IrO2 in P42/mnm by r²SCAN+SOC -> density of states within about 0.4 eV of the Fermi energy 0.438 states/eV per atom
Pd3AgSe6 in R3 by hybrid DFT (HSE06) (remark: doubtful) -> density of states within about 0.4 eV of the Fermi energy 0.329 states/eV per atom
Ba2Zn4AlSn3 in No. 21, Cu_Zn (site 2 of 3), 1 in 12 by SOGGA -> density of states within about 0.4 eV of the Fermi energy 0.322 states/eV per atom
MnPd14Ag in No. 123, neutral B_i, 32-atom cell by DFT (PBEsol) -> density of states within about 0.4 eV of the Fermi energy 1.188 states/eV per atom, spin polarization around the Fermi energy 4.72 %, highest spin moment of any atom 3.938 μB
Pd2AuZn in No. 123 by SG4 -> density of states within about 0.4 eV of the Fermi energy 0.290 states/eV per atom
Sc3Au2CuZn3 in No. 157, neutral Sc_Au, 27-atom cell by BLYP -> density of states within about 0.4 eV of the Fermi energy 0.736 states/eV per atom
Y2RuNi in No. 123, Ta_Y, 1 in 16 by HSE12s -> density of states within about 0.4 eV of the Fermi energy 0.399 states/eV per atom
Sc7Hf2 in No. 162, Y_Sc (next to 2 Hf and 10 Sc), 4.76% Y by DFT (PBEsol) -> density of states within about 0.4 eV of the Fermi energy 1.528 states/eV per atom
Nb3In in No. 223 by DFT (r2SCAN) -> density of states within about 0.4 eV of the Fermi energy 1.219 states/eV per atom
D024 TiPd3 in P63/mmc by r²SCAN+SOC -> density of states within about 0.4 eV of the Fermi energy 0.435 states/eV per atom
Nb3Au in No. 123, Ag_Au, 1 in 8 by DFT (PBEsol) -> density of states within about 0.4 eV of the Fermi energy 0.893 states/eV per atom
TiNbAl2 in No. 123, neutral Ti_Al, 32-atom cell by hybrid DFT (HSE06) -> density of states within about 0.4 eV of the Fermi energy 0.471 states/eV per atom